formula & space group & theory & atomic volume [Å^3/atom] \\
\hline
TlBi & Pm3̄m, cubic & PBEsol+SOC & 30.1 \\